r2SCAN + T-matrix and Boltzmann transport predicts that O on C's site in 3C-SiC (F-43m) (charge +2, no free-carrier scattering, 1e20 defects/cm³) (remark: this method missed its lab check on dopants that give free carriers) has an average defect scattering rate of 2 THz phonons from mass contrast alone of 0.0013 ns⁻¹, an average defect scattering rate of 3 THz phonons from mass contrast alone of 0.0070 ns⁻¹, an average defect scattering rate of 4 THz phonons from mass contrast alone of 0.024 ns⁻¹, an average defect scattering rate of 6 THz phonons from mass contrast alone of 0.14 ns⁻¹, an average defect scattering rate of 8 THz phonons from mass contrast alone of 0.67 ns⁻¹ and an average defect scattering rate of 12 THz phonons from mass contrast alone of 0.87 ns⁻¹. PBEsol (partly with r2SCAN force constants) + T-matrix and Boltzmann transport gives Mn on C's site in C (Fd-3m) (charge +1, 2 unpaired electrons, no free-carrier scattering, 1e20 defects/cm³) (remark: the same calculation in r2SCAN missed its lab check on dopants that give free carriers; leaves out scattering by the defect's spin or reorientation; from a small supercell, whose images affect the defect strongly) an average defect scattering rate of 4 THz phonons from mass contrast alone of 0.72 ns⁻¹, an average defect scattering rate of 6 THz phonons from mass contrast alone of 5.4 ns⁻¹, an average defect scattering rate of 8 THz phonons from mass contrast alone of 35 ns⁻¹, an average defect scattering rate of 12 THz phonons from mass contrast alone of 330 ns⁻¹, an average defect scattering rate of 16 THz phonons from mass contrast alone of 84 ns⁻¹ and an average defect scattering rate of 24 THz phonons from mass contrast alone of 76 ns⁻¹. PBEsol (partly with r2SCAN force constants) + T-matrix and Boltzmann transport gives In incorporated on the Ga sublattice (InGa) in α-gallium(III) oxide (R-3c, #167) (neutral, defect concentration 1 × 10²⁰ cm⁻³) (remark: the same calculation in r2SCAN missed its lab check) an average defect scattering rate of 1.5 THz phonons from mass contrast alone of 0.14 ns⁻¹, an average defect scattering rate of 2 THz phonons from mass contrast alone of 0.57 ns⁻¹, an average defect scattering rate of 3 THz phonons from mass contrast alone of 7.9 ns⁻¹, an average defect scattering rate of 4 THz phonons from mass contrast alone of 26 ns⁻¹, an average defect scattering rate of 6 THz phonons from mass contrast alone of 20 ns⁻¹ and an average defect scattering rate of 8 THz phonons from mass contrast alone of 18 ns⁻¹. r2SCAN + T-matrix and Boltzmann transport predicts that Er incorporated on the Zn sublattice (ErZn) in ZnInGaO4 (indium gallium zinc oxide) (R3m, #160) (ordered structure, +1 charge state, defect concentration 1×10²⁰ cm⁻³, electron-phonon scattering neglected) (remark: this method missed its lab check on dopants that give free carriers; the real, disordered material conducts heat much less well) has an average defect scattering rate of 0.5 THz phonons from mass contrast alone of 0.013 ns⁻¹, an average defect scattering rate of 1 THz phonons from mass contrast alone of 0.27 ns⁻¹, an average defect scattering rate of 1.5 THz phonons from mass contrast alone of 2.2 ns⁻¹, an average defect scattering rate of 2 THz phonons from mass contrast alone of 23 ns⁻¹, an average defect scattering rate of 3 THz phonons from mass contrast alone of 44 ns⁻¹ and an average defect scattering rate of 4 THz phonons from mass contrast alone of 43 ns⁻¹.